Relaxed structures from a DFT study of interstitial H in amorphous In-W oxide (In:W = 14:1)

They can include metastable forms and reference structures, such as a clean host or a free molecule. Learned potentials proposed many of the starting structures, and made any amorphous part.

A periodic cell (HIn56O96W4, charge +1), relaxed in r2SCAN:
157
Lattice="12.7153 0 0 0 12.7153 0 0 0 12.7153" pbc="T T T"
O 5.194 0.96 0.144
In 2.964 1.571 0.136
O 11.239 4.166 0.064
O 12.604 0.076 0.191
In 0.586 4.527 0.16
In 7.613 4.484 0.182
In 6.293 7.929 0.34
In 4.883 11.542 0.421
O 2.722 12.086 0.428
O 4.687 9.405 0.464
O 1.097 2.506 0.665
O 9.696 6.524 0.681
O 4.771 6.612 0.877
In 11.57 11.201 0.921
O 2.307 5.364 1.001
In 8.581 10.604 1.01
O 8.046 8.614 1.157
H 2.379 11.885 1.311
In 3.281 8.163 1.465
O 1.054 7.918 1.617
O 6.002 4.025 1.713
O 7.524 1.001 1.924
In 5.511 1.992 1.948
O 8.637 4.189 1.938
O 10.425 9.06 1.93
O 11.165 2.114 2.086
O 9.947 11.836 2.057
In 10.71 4.215 2.194
In 4.195 5.05 2.152
W 9.413 7.531 2.18
O 3.309 1.653 2.366
O 0.069 4.459 2.476
O 5.063 11.88 2.458
In 1.321 2.702 2.766
O 12.607 11.059 2.836
In 9.626 1.065 2.88
In 1.356 6.002 2.922
O 7.819 6.836 2.921
O 2.715 9.657 2.918
O 10.641 6.349 3.018
O 3.255 6.862 3.134
In 0.744 9.177 3.306
O 8.092 10.548 3.292
O 2.718 4.186 3.411
In 7.275 4.822 3.402
In 6.902 12.237 3.426
O 5.541 8.969 3.557
In 10.286 10.51 3.795
O 5.528 2.247 4.044
In 4.213 10.594 3.976
O 9.846 3.453 4.128
O 5.304 5.289 4.057
O 9.447 8.389 4.164
In 3.772 0.949 4.377
O 8.3 0.711 4.539
O 0.879 1.708 4.524
O 0.577 7.173 4.478
In 4.767 7.296 4.483
In 7.426 8.81 4.469
In 0.299 12.42 4.48
O 10.829 12.492 4.566
O 11.821 9.347 4.738
O 2.547 11.961 4.71
In 11.141 7.226 4.928
O 5.417 12.254 4.922
In 3.755 4.281 5.244
In 7.097 2.225 5.432
O 7.661 4.295 5.456
O 6.49 7.432 5.81
O 3.261 2.297 5.919
W 9.979 3.819 5.883
O 9.89 5.704 5.869
O 1.854 4.784 6.026
O 11.681 3.396 6.052
O 7.463 10.194 6.092
O 3.677 7.074 6.195
O 4.338 10.091 6.159
In 9.748 0.221 6.335
In 1.596 6.911 6.396
O 0.374 11.534 6.408
O 9.053 2.329 6.508
In 1.074 2.881 6.491
In 2.511 11.101 6.746
In 12.083 9.589 6.819
O 10.093 10.701 6.819
O 5.011 4.344 6.933
In 6.738 5.638 6.906
O 1.474 9.043 6.942
In 5.916 11.696 6.861
O 6.206 1.284 7.002
O 11.727 7.376 6.992
In 4.792 8.496 7.408
O 8.977 8.362 7.595
O 8.146 12.269 7.567
O 4.024 12.464 7.579
O 11.209 0.896 7.653
In 4.353 1.996 7.7
W 8.54 10.092 7.651
O 1.305 1.45 8.035
O 9.989 4.242 7.982
In 10.076 6.444 7.987
O 5.521 6.787 8.314
In 0.043 12.434 8.349
O 2.155 6.434 8.392
O 6.594 10.268 8.408
O 0.288 3.913 8.461
In 3.878 5.326 8.454
O 8.058 5.93 8.69
In 7.36 1.219 8.817
In 11.274 2.672 8.786
O 12.129 9.908 8.843
O 1.865 11.403 8.848
O 6.733 3.287 8.991
O 3.64 9.064 9.026
O 3.42 3.305 9.078
In 1.51 9.195 9.138
O 9.357 1.962 9.536
In 0.552 5.766 9.501
O 8.949 10.31 9.49
O 5.158 1.194 9.605
In 8.555 3.953 9.606
In 3.647 12.377 9.671
In 1.501 2.655 9.851
O 11.135 5.798 9.867
In 6.577 6.704 10.105
O 0.461 7.737 10.18
O 11.793 12.075 10.233
O 4.869 5.313 10.4
In 6.93 10.704 10.517
O 7.744 12.696 10.486
O 12.245 2.271 10.64
In 5.23 3.08 10.63
In 10.927 9.864 10.557
In 9.904 0.137 10.697
O 2.291 0.83 10.887
O 4.817 11.202 10.934
O 1.58 4.647 10.986
O 6.216 8.649 10.952
O 10.098 7.831 11.133
In 4.016 9.188 11.062
O 2.017 10.009 11.175
O 9.185 4.919 11.34
In 0.989 11.802 11.473
W 10.567 6.184 11.619
O 7.082 2.879 11.727
In 3.437 5.515 11.918
O 2.881 7.585 11.981
O 7.07 6.269 12.053
O 9.874 10.978 12.06
In 0.849 8.239 12.176
O 12.332 9.907 12.208
O 3.911 3.386 12.254
O 12.244 6.449 12.328
In 7.467 0.908 12.45
O 9.612 1.178 12.453
In 11.609 1.939 12.683
O 6.999 11.369 12.667

A periodic cell (HIn56O96W4, charge +1), relaxed in HSE06:
157
Lattice="12.7153 0 0 0 12.7153 0 0 0 12.7153" pbc="T T T"
In 2.976 1.582 0.148
O 11.264 4.141 0.067
O 12.573 0.062 0.17
O 5.207 0.955 0.16
In 0.597 4.505 0.154
In 7.613 4.514 0.167
In 6.296 7.915 0.294
O 2.739 12.117 0.444
O 4.698 9.405 0.479
In 4.894 11.548 0.453
O 1.11 2.492 0.695
O 9.695 6.541 0.664
O 4.787 6.594 0.852
In 11.578 11.18 0.924
O 2.316 5.339 0.986
In 8.584 10.587 1.019
O 8.016 8.614 1.15
H 2.382 11.919 1.318
In 3.292 8.16 1.459
O 1.061 7.911 1.618
O 5.999 4.017 1.717
O 7.539 0.962 1.906
In 5.538 1.992 1.938
O 8.63 4.193 1.914
O 10.377 9.062 1.934
O 11.115 2.116 2.084
In 4.201 5.043 2.144
O 9.959 11.799 2.062
In 10.711 4.218 2.174
W 9.387 7.52 2.169
O 3.337 1.681 2.381
O 0.076 4.464 2.461
O 5.062 11.875 2.485
In 9.601 1.022 2.818
In 1.343 2.722 2.784
O 12.649 11.049 2.819
In 1.368 6.005 2.9
O 7.819 6.8 2.866
O 2.717 9.619 2.942
O 10.629 6.371 3.001
O 3.283 6.849 3.092
In 0.742 9.164 3.299
O 8.089 10.572 3.334
O 2.716 4.207 3.414
In 7.283 4.808 3.399
In 6.89 12.255 3.462
O 5.552 8.992 3.628
In 10.27 10.494 3.804
O 5.624 2.097 4.021
O 5.292 5.237 4.046
In 4.197 10.576 3.983
O 9.887 3.605 4.136
O 9.415 8.379 4.157
In 3.809 0.928 4.361
In 4.81 7.261 4.433
O 8.339 0.717 4.516
O 0.862 1.7 4.515
O 0.559 7.153 4.454
In 7.427 8.861 4.546
In 0.311 12.403 4.467
O 10.862 12.454 4.559
O 11.82 9.341 4.73
O 2.552 11.966 4.719
In 11.115 7.234 4.908
O 5.401 12.176 4.949
In 3.718 4.306 5.262
O 7.644 4.263 5.444
In 7.134 2.19 5.456
O 6.531 7.34 5.703
O 3.318 2.289 5.888
W 9.985 3.871 5.888
O 9.848 5.753 5.904
O 1.805 4.736 6.013
O 11.681 3.479 6.058
O 3.582 7.007 6.053
O 4.28 10.05 6.214
O 7.461 10.218 6.178
In 9.846 0.259 6.318
In 1.504 6.854 6.381
O 0.374 11.533 6.418
O 9.1 2.351 6.471
In 1.047 2.852 6.474
In 12.087 9.58 6.825
O 10.133 10.697 6.816
In 2.479 11.117 6.755
O 5.006 4.35 6.925
In 6.717 5.644 6.874
In 5.824 11.608 6.883
O 6.238 1.204 7.006
O 11.732 7.372 6.955
O 1.482 9.019 6.975
In 4.419 8.369 7.4
O 11.31 1.001 7.59
O 8.367 12.322 7.627
O 3.987 12.45 7.597
In 4.369 1.95 7.683
O 8.995 8.453 7.692
W 8.583 10.197 7.71
O 1.362 1.47 8.018
O 9.982 4.277 7.995
In 10.044 6.496 7.981
O 2.175 6.38 8.338
O 5.447 6.806 8.258
In 0.067 12.499 8.337
O 0.291 3.915 8.493
In 3.877 5.253 8.473
O 6.684 10.497 8.48
O 8 5.938 8.657
In 7.398 1.184 8.811
In 11.271 2.711 8.815
O 12.097 9.823 8.864
O 1.836 11.426 8.864
O 6.752 3.232 9.008
O 3.441 3.258 9.069
O 3.566 9.081 9.085
In 1.451 9.24 9.178
O 9.381 1.976 9.54
In 0.575 5.762 9.504
O 8.984 10.363 9.547
O 5.156 1.174 9.594
In 8.547 3.966 9.585
In 3.641 12.385 9.693
In 1.513 2.656 9.845
O 11.139 5.868 9.842
In 6.525 6.733 10.05
O 0.55 7.699 10.206
O 11.789 12.079 10.188
O 4.86 5.309 10.385
O 7.752 0.013 10.518
O 12.269 2.261 10.642
In 5.245 3.047 10.627
In 10.91 9.879 10.574
In 6.917 10.744 10.566
In 9.908 0.132 10.701
O 2.289 0.835 10.895
O 6.179 8.659 10.928
O 1.595 4.647 10.987
O 4.794 11.211 10.964
O 10.084 7.843 11.136
In 3.986 9.216 11.101
O 1.989 10.041 11.206
O 9.21 4.929 11.31
In 0.978 11.834 11.461
W 10.565 6.211 11.593
O 7.069 2.892 11.761
In 3.449 5.517 11.919
O 7.062 6.267 11.986
O 2.884 7.601 12.015
O 9.887 10.993 12.085
O 3.912 3.372 12.219
In 0.844 8.233 12.191
O 12.307 9.875 12.213
O 12.225 6.438 12.311
O 9.626 1.178 12.444
In 7.486 0.927 12.454
In 11.608 1.938 12.688
O 7.004 11.362 12.679

A periodic cell (HIn56O96W4, charge +1), relaxed in r2SCAN:
157
Lattice="12.7153 0 0 0 12.7153 0 0 0 12.7153" pbc="T T T"
O 12.595 0.091 0.136
O 5.189 0.949 0.131
In 2.953 1.539 0.06
O 11.266 4.207 0.083
In 7.582 4.491 0.171
In 0.608 4.637 0.282
In 6.268 8.001 0.406
In 4.867 11.524 0.413
O 2.697 12.067 0.364
O 4.609 9.419 0.463
O 1.095 2.535 0.587
O 9.703 6.532 0.674
O 2.435 5.394 0.901
In 11.612 11.191 0.908
In 8.599 10.623 0.995
O 8.095 8.624 1.127
H 2.342 11.933 1.254
O 4.989 6.899 1.548
In 3.221 8.078 1.536
O 1.098 8.167 1.457
O 5.953 4 1.668
O 7.497 1.015 1.924
O 8.618 4.206 1.919
O 10.471 9.063 1.941
In 5.459 1.971 1.952
O 9.978 11.845 2.033
O 11.184 2.123 2.068
In 4.159 5.065 2.087
In 10.704 4.224 2.196
W 9.433 7.544 2.173
O 3.259 1.484 2.307
O 0.112 4.4 2.506
O 5.057 11.868 2.451
In 1.286 2.529 2.671
In 9.626 1.069 2.847
O 12.656 11.048 2.811
O 7.859 6.863 2.941
O 10.648 6.348 3.018
O 3.046 6.688 3.246
O 2.763 9.439 3.174
O 2.826 3.915 3.316
In 0.731 9.112 3.285
O 8.108 10.553 3.267
In 7.246 4.856 3.358
In 6.901 12.218 3.409
In 1.389 5.545 3.619
O 5.57 9.026 3.607
In 10.291 10.513 3.774
O 5.301 5.294 4.027
In 4.218 10.605 3.998
O 5.433 2.317 4.065
O 9.827 3.466 4.098
O 9.454 8.419 4.165
In 4.717 7.306 4.348
In 3.724 0.934 4.361
O 8.285 0.729 4.513
O 0.853 1.673 4.497
O 0.497 7.186 4.541
In 7.433 8.806 4.481
In 0.285 12.373 4.476
O 10.818 12.49 4.544
O 11.826 9.379 4.743
O 2.527 11.949 4.709
O 5.411 12.303 4.906
In 11.09 7.256 4.957
In 3.887 4.145 5.142
In 7.071 2.228 5.41
O 7.644 4.295 5.418
O 1.808 4.822 5.679
O 6.457 7.437 5.785
O 3.21 2.285 5.923
W 9.947 3.851 5.852
O 9.821 5.732 5.862
O 11.669 3.48 5.99
O 3.71 7.126 6.148
O 7.461 10.229 6.074
O 4.355 10.139 6.184
In 9.738 0.236 6.306
In 1.052 2.891 6.425
In 1.656 7.005 6.379
O 0.363 11.533 6.417
O 9.046 2.349 6.478
In 2.503 11.101 6.741
In 12.059 9.6 6.832
O 10.092 10.719 6.837
In 5.901 11.714 6.846
O 5.03 4.335 6.883
In 6.749 5.66 6.872
O 1.468 9.071 6.943
O 6.182 1.294 6.986
O 11.66 7.404 7.019
In 4.844 8.5 7.358
O 11.235 0.948 7.559
O 8.928 8.377 7.574
W 8.524 10.113 7.643
O 8.146 12.296 7.551
O 4 12.469 7.574
In 4.308 1.956 7.697
O 1.329 1.459 7.98
O 9.968 4.26 7.961
In 10.038 6.462 8.002
O 2.135 6.285 8.275
O 5.539 6.787 8.304
In 0.046 12.488 8.315
O 0.291 3.898 8.361
In 3.926 5.314 8.396
O 6.592 10.298 8.397
In 11.25 2.691 8.728
O 8.047 5.938 8.711
In 7.361 1.221 8.797
O 12.135 9.829 8.865
O 1.843 11.409 8.85
O 3.397 3.307 9.035
O 6.744 3.285 8.962
O 3.662 9.022 8.996
In 1.53 9.208 9.124
In 0.522 5.732 9.437
O 9.355 1.973 9.509
O 8.934 10.315 9.483
O 5.157 1.175 9.586
In 8.551 3.959 9.623
In 3.648 12.35 9.667
In 1.478 2.642 9.813
O 11.129 5.784 9.87
In 6.561 6.711 10.127
O 0.601 7.669 10.156
O 11.759 12.082 10.158
O 4.866 5.276 10.344
O 7.748 -0.001 10.484
In 10.896 9.901 10.533
In 6.938 10.719 10.517
O 12.21 2.255 10.569
In 5.256 3.06 10.584
In 9.91 0.179 10.705
O 2.261 0.81 10.832
O 4.825 11.189 10.917
O 1.46 4.597 10.964
O 6.256 8.663 10.972
In 4.05 9.153 11.046
O 10.115 7.849 11.122
O 2.055 9.982 11.143
O 9.142 4.984 11.35
In 0.963 11.772 11.416
W 10.582 6.21 11.625
O 7.098 2.886 11.691
In 3.31 5.396 11.722
O 3.035 7.496 11.966
O 9.878 11.01 12.049
O 3.877 3.327 12.139
O 6.846 6.241 12.116
In 0.927 8.281 12.112
O 12.354 9.959 12.117
O 12.255 6.494 12.319
In 7.455 0.918 12.448
O 9.608 1.229 12.454
In 11.629 1.981 12.645
O 6.995 11.373 12.67

A periodic cell (HIn56O96W4, charge +1), relaxed in HSE06:
157
Lattice="12.7153 0 0 0 12.7153 0 0 0 12.7153" pbc="T T T"
O 12.577 0.084 0.12
In 2.959 1.537 0.058
O 11.288 4.19 0.094
O 5.196 0.938 0.152
In 7.584 4.507 0.165
In 0.617 4.61 0.282
In 6.261 7.991 0.386
In 4.878 11.524 0.43
O 2.71 12.084 0.371
O 4.612 9.423 0.459
O 1.105 2.514 0.615
O 9.707 6.545 0.668
O 2.452 5.351 0.878
In 11.622 11.187 0.911
In 8.606 10.596 0.986
O 8.074 8.615 1.126
H 2.353 11.954 1.257
O 1.117 8.195 1.446
In 3.228 8.094 1.537
O 4.996 6.923 1.573
O 5.939 4.011 1.669
O 7.499 0.987 1.907
In 5.476 1.986 1.94
O 8.608 4.219 1.911
O 10.433 9.058 1.952
O 9.982 11.81 2.029
O 11.116 2.122 2.057
In 4.158 5.082 2.088
In 10.704 4.221 2.184
W 9.418 7.532 2.173
O 3.287 1.494 2.318
O 0.124 4.391 2.507
O 5.06 11.839 2.468
In 1.333 2.537 2.686
In 9.595 1.028 2.793
O 12.685 11.05 2.802
O 7.866 6.844 2.925
O 10.645 6.368 3.01
O 3.036 6.678 3.225
O 2.764 9.421 3.197
O 2.84 3.927 3.319
In 0.735 9.114 3.279
O 8.105 10.562 3.286
In 7.243 4.852 3.358
In 6.895 12.217 3.416
In 1.386 5.54 3.623
O 5.569 9.033 3.657
In 10.274 10.495 3.776
O 5.486 2.261 4.044
O 5.294 5.28 4.027
In 4.211 10.594 4.013
O 9.868 3.59 4.11
O 9.428 8.412 4.169
In 4.723 7.293 4.314
In 3.764 0.92 4.353
O 8.3 0.741 4.482
O 0.837 1.665 4.483
O 0.487 7.168 4.55
In 7.426 8.833 4.527
In 0.284 12.366 4.471
O 10.823 12.447 4.549
O 11.825 9.372 4.729
O 2.544 11.958 4.721
O 5.42 12.273 4.919
In 11.074 7.266 4.951
In 3.874 4.152 5.149
In 7.093 2.216 5.412
O 7.631 4.288 5.411
O 1.801 4.795 5.668
O 6.444 7.419 5.764
O 3.241 2.274 5.903
W 9.961 3.875 5.861
O 9.813 5.75 5.893
O 11.669 3.498 6.011
O 3.674 7.125 6.087
O 7.458 10.238 6.122
O 4.337 10.134 6.215
In 9.772 0.249 6.295
O 9.072 2.361 6.442
In 1.048 2.883 6.415
In 1.638 7.003 6.372
O 0.367 11.529 6.415
In 2.496 11.113 6.745
In 12.056 9.6 6.835
O 5.023 4.352 6.877
In 6.73 5.668 6.854
O 10.1 10.711 6.855
In 5.882 11.698 6.858
O 6.198 1.286 6.988
O 11.612 7.436 7.003
O 1.459 9.061 6.956
In 4.732 8.453 7.344
O 11.255 0.967 7.551
O 8.904 8.424 7.645
O 8.216 12.329 7.554
O 3.998 12.467 7.587
In 4.317 1.934 7.688
W 8.535 10.159 7.681
O 1.325 1.471 7.963
O 9.973 4.27 7.975
In 10.01 6.485 7.998
O 2.125 6.24 8.237
O 5.501 6.784 8.288
In 0.056 12.505 8.303
O 0.286 3.894 8.38
In 3.914 5.278 8.4
O 6.631 10.41 8.437
In 11.254 2.692 8.737
O 8.014 5.938 8.691
In 7.379 1.213 8.797
O 1.841 11.417 8.837
O 12.131 9.792 8.876
O 3.392 3.282 9.008
O 6.765 3.259 8.999
O 3.639 9.007 9.012
In 1.516 9.222 9.13
In 0.526 5.725 9.441
O 9.366 1.98 9.513
O 8.953 10.361 9.509
O 5.154 1.172 9.58
In 8.565 3.971 9.609
In 3.649 12.354 9.675
In 1.478 2.638 9.801
O 11.128 5.838 9.858
In 6.528 6.714 10.106
O 11.76 12.086 10.135
O 0.67 7.646 10.167
O 4.849 5.263 10.332
O 7.75 0.014 10.495
In 10.904 9.921 10.537
In 6.925 10.738 10.537
O 12.221 2.254 10.572
In 5.269 3.042 10.586
In 9.91 0.172 10.698
O 2.256 0.801 10.829
O 4.813 11.19 10.927
O 1.461 4.593 10.962
O 6.237 8.659 10.96
O 10.12 7.862 11.134
In 4.037 9.16 11.053
O 2.046 9.998 11.14
O 9.156 4.996 11.335
In 0.957 11.782 11.414
W 10.585 6.234 11.614
O 7.077 2.885 11.739
In 3.304 5.387 11.709
O 3.05 7.494 11.983
O 3.864 3.302 12.096
O 6.826 6.234 12.09
In 0.936 8.287 12.11
O 12.358 9.959 12.119
O 9.894 11.009 12.06
O 12.244 6.485 12.307
In 7.464 0.92 12.446
O 9.616 1.216 12.438
In 11.623 1.975 12.646
O 7.005 11.363 12.67

A periodic cell (HIn56O96W4, charge -1), relaxed in r2SCAN:
157
Lattice="12.7153 0 0 0 12.7153 0 0 0 12.7153" pbc="T T T"
In 2.989 1.521 0.114
O 11.278 4.172 0.07
O 12.585 0.106 0.233
O 5.287 0.991 0.19
In 0.617 4.533 0.158
In 7.603 4.471 0.188
O 2.802 12.155 0.256
In 6.296 7.941 0.35
In 4.805 11.564 0.401
O 4.676 9.393 0.463
O 1.102 2.507 0.621
O 9.759 6.582 0.682
O 4.79 6.605 0.881
In 11.55 11.22 0.916
O 2.342 5.348 1.013
In 8.561 10.576 1.006
O 8.044 8.579 1.197
In 3.304 8.133 1.494
O 1.092 7.889 1.623
O 6.024 3.973 1.693
O 8.722 4.313 1.865
O 7.511 0.943 1.957
O 10.423 9.067 1.959
In 5.501 1.961 2.054
O 11.098 2.108 2.101
O 9.922 11.822 2.057
In 10.758 4.229 2.188
In 4.265 5.032 2.159
W 9.444 7.518 2.218
O 3.308 1.613 2.348
O 5.095 11.792 2.445
O 0.115 4.431 2.484
In 1.367 2.662 2.709
O 12.562 11.021 2.846
In 9.572 1.028 2.881
In 1.414 5.954 2.962
O 10.719 6.381 3.018
O 7.882 6.799 2.997
O 2.745 9.537 3.024
O 3.314 6.801 3.159
In 0.75 9.161 3.294
O 8.112 10.479 3.286
O 2.765 4.142 3.384
In 6.901 12.142 3.432
In 7.397 4.727 3.463
H 7.661 2.872 3.633
O 5.561 8.919 3.585
In 10.311 10.49 3.791
In 4.232 10.566 3.985
O 5.397 5.252 4.067
O 5.263 2.301 4.167
O 9.994 3.7 4.17
O 9.489 8.376 4.205
In 3.636 0.927 4.412
O 0.98 1.654 4.473
O 0.615 7.145 4.495
In 4.812 7.238 4.529
In 7.454 8.757 4.48
In 0.298 12.393 4.476
O 8.3 0.561 4.574
O 10.848 12.468 4.574
O 11.858 9.326 4.746
O 2.526 11.892 4.716
O 5.395 12.269 4.905
In 11.189 7.218 4.966
In 3.847 4.134 5.185
In 7.113 2.255 5.312
O 7.792 4.367 5.67
W 9.993 3.82 5.949
O 6.517 7.438 5.876
O 3.179 2.255 6.026
O 1.942 4.795 5.981
O 10.023 5.729 5.957
O 7.463 10.177 6.076
O 11.669 3.231 6.173
O 4.376 10.118 6.183
In 9.707 0.16 6.325
O 3.738 7.136 6.253
O 9.081 2.275 6.429
In 1.672 6.925 6.388
O 0.375 11.542 6.42
In 1.1 2.931 6.514
In 12.111 9.596 6.817
O 10.07 10.657 6.803
In 2.536 11.1 6.753
In 5.94 11.727 6.841
O 5.015 4.33 6.927
O 1.5 9.052 6.939
O 6.272 1.351 6.95
In 6.783 5.625 6.987
O 11.759 7.427 7.047
In 4.926 8.544 7.438
O 8.96 8.322 7.593
W 8.526 10.047 7.647
O 8.066 12.224 7.57
O 4.064 12.513 7.575
In 4.455 2.066 7.695
O 11.028 0.688 7.832
O 10.001 4.216 8.011
In 10.11 6.445 8.023
O 1.018 1.491 8.062
O 5.553 6.768 8.341
In 3.883 5.338 8.431
O 2.163 6.446 8.393
O 6.573 10.167 8.39
In 0.004 12.338 8.424
O 0.297 3.979 8.46
In 11.327 2.599 8.707
In 7.386 1.244 8.796
O 8.111 5.943 8.777
O 12.164 9.998 8.832
O 1.921 11.401 8.813
O 3.406 3.313 9.049
O 6.745 3.332 8.974
O 3.675 9.007 9.031
In 1.552 9.206 9.128
O 9.349 1.981 9.529
In 0.555 5.804 9.504
O 8.953 10.3 9.471
O 5.208 1.219 9.597
In 8.578 3.949 9.656
In 3.664 12.418 9.666
In 1.476 2.683 9.848
O 11.148 5.82 9.874
In 6.596 6.696 10.136
O 0.446 7.782 10.164
O 11.804 12.057 10.346
O 4.874 5.308 10.4
In 6.942 10.7 10.506
O 7.755 12.694 10.472
O 12.199 2.308 10.631
In 5.252 3.094 10.63
In 10.992 9.91 10.585
In 9.914 0.164 10.662
O 2.275 0.902 10.779
O 4.848 11.193 10.868
O 1.588 4.675 10.98
O 6.238 8.643 10.966
O 10.132 7.863 11.127
In 4.031 9.188 11.063
O 2.024 9.977 11.156
O 9.214 4.955 11.37
W 10.588 6.216 11.632
O 7.139 2.893 11.671
In 1.151 11.824 11.66
In 3.45 5.497 11.921
O 2.898 7.563 11.974
O 7.076 6.269 12.08
O 9.867 10.952 12.077
O 3.902 3.362 12.223
In 0.882 8.241 12.173
O 12.282 6.457 12.317
O 12.364 9.898 12.266
O 9.595 1.168 12.445
In 7.449 0.895 12.455
In 11.593 1.951 12.679
O 6.975 11.337 12.656

A periodic cell (HIn56O96W4, charge -1), relaxed in HSE06:
157
Lattice="12.7153 0 0 0 12.7153 0 0 0 12.7153" pbc="T T T"
O 12.544 0.055 0.143
O 11.313 4.091 0.089
O 5.297 0.981 0.226
In 3.016 1.534 0.16
In 0.623 4.477 0.156
In 7.612 4.49 0.167
In 6.297 7.922 0.319
O 2.835 12.174 0.345
In 4.826 11.557 0.444
O 4.688 9.386 0.471
O 9.751 6.61 0.649
O 1.119 2.466 0.673
O 4.801 6.589 0.871
In 11.544 11.186 0.906
O 2.33 5.323 1
In 8.555 10.557 1.023
O 8.015 8.573 1.198
In 3.308 8.133 1.482
O 1.093 7.899 1.614
O 6.027 3.981 1.69
O 8.73 4.342 1.831
O 7.526 0.912 1.957
O 10.386 9.059 1.965
In 5.545 1.973 2.055
O 11.063 2.078 2.108
O 9.934 11.791 2.063
In 10.761 4.194 2.172
In 4.267 5.026 2.155
W 9.426 7.501 2.208
O 3.334 1.647 2.384
O 0.119 4.425 2.486
O 5.098 11.783 2.484
In 1.388 2.673 2.753
O 12.593 11.017 2.829
In 9.559 0.985 2.868
In 1.408 5.962 2.933
O 10.713 6.406 2.994
O 7.891 6.775 2.98
O 2.749 9.512 3.041
O 3.32 6.793 3.116
In 0.753 9.158 3.291
O 8.105 10.494 3.311
O 2.772 4.164 3.39
In 7.404 4.707 3.448
In 6.898 12.152 3.467
H 7.702 2.879 3.624
O 5.574 8.933 3.63
In 10.301 10.472 3.788
In 4.224 10.547 4.003
O 5.375 2.179 4.138
O 5.386 5.224 4.064
O 9.986 3.806 4.162
O 9.463 8.376 4.203
In 3.712 0.9 4.4
O 0.907 1.658 4.486
O 0.601 7.137 4.468
In 4.83 7.219 4.473
In 7.453 8.796 4.539
In 0.296 12.379 4.479
O 8.321 0.571 4.571
O 10.856 12.416 4.585
O 11.856 9.33 4.746
O 2.542 11.911 4.73
In 11.172 7.234 4.947
O 5.41 12.195 4.945
In 3.79 4.194 5.218
In 7.153 2.253 5.332
O 7.774 4.371 5.674
W 9.998 3.887 5.931
O 6.483 7.431 5.857
O 3.22 2.262 5.963
O 1.874 4.752 5.971
O 9.967 5.792 5.967
O 11.682 3.385 6.125
O 3.669 7.082 6.139
O 7.491 10.193 6.139
O 4.341 10.093 6.217
In 9.763 0.204 6.328
O 9.131 2.316 6.381
In 1.612 6.887 6.376
O 0.388 11.531 6.429
In 1.076 2.878 6.491
In 12.125 9.591 6.83
In 2.526 11.111 6.763
O 4.995 4.342 6.926
O 10.11 10.697 6.882
In 5.936 11.698 6.877
O 6.273 1.344 6.958
In 6.751 5.641 6.956
O 11.758 7.429 7.008
O 1.506 9.027 6.956
In 4.718 8.444 7.391
O 8.167 12.287 7.586
O 4.063 12.496 7.586
O 11.197 0.863 7.665
In 4.425 2.024 7.674
O 8.978 8.399 7.676
W 8.556 10.125 7.707
O 1.21 1.457 8.036
O 9.994 4.254 8.008
In 10.087 6.498 8.011
O 2.158 6.361 8.343
O 5.494 6.762 8.316
O 6.631 10.331 8.443
In 0.031 12.405 8.403
O 0.291 3.924 8.487
In 3.875 5.277 8.462
O 8.064 5.964 8.741
In 7.367 1.248 8.802
In 11.289 2.651 8.753
O 1.909 11.402 8.818
O 12.181 9.905 8.858
O 6.744 3.32 9.011
O 3.421 3.273 9.055
O 3.641 8.982 9.057
In 1.528 9.218 9.147
O 9.338 1.995 9.506
In 0.569 5.761 9.505
O 8.956 10.354 9.53
O 5.194 1.213 9.588
In 8.568 3.982 9.617
In 3.662 12.415 9.669
In 1.487 2.639 9.841
O 11.152 5.895 9.836
In 6.556 6.71 10.099
O 0.563 7.714 10.188
O 11.646 12.063 10.189
O 4.854 5.305 10.404
O 7.718 0.017 10.498
In 6.917 10.733 10.539
O 12.219 2.266 10.623
In 5.251 3.077 10.634
In 10.978 9.981 10.572
In 9.851 0.18 10.667
O 2.292 0.869 10.821
O 4.819 11.196 10.897
O 1.591 4.644 10.987
O 6.211 8.642 10.95
O 10.113 7.899 11.098
In 4.027 9.188 11.077
O 2.038 9.985 11.179
O 9.246 4.97 11.326
W 10.57 6.275 11.591
O 7.114 2.895 11.71
In 1.25 11.809 11.748
In 3.442 5.495 11.927
O 7.073 6.263 12.027
O 2.905 7.57 12.01
O 9.871 10.947 12.119
O 3.905 3.351 12.213
In 0.877 8.226 12.176
O 12.367 9.891 12.238
O 12.239 6.437 12.296
O 9.586 1.178 12.438
In 7.447 0.908 12.475
In 11.59 1.921 12.681
O 6.979 11.331 12.667
